Computed values

Calculations on BaCaAg2TeSF2 (Imm2) with mBEEF (remark: doubtful: it includes the strain energy of another functional's geometry) yield a mixing enthalpy with respect to P4mm BaCaAg2Te2F2 and P4mm BaCaAg2S2F2 of 19.45 meV atom⁻¹.